We ran GGA-PBEsol on Ga₅N₂P₃ (Imm2) and found that its volume is 16.2 Å³/atom.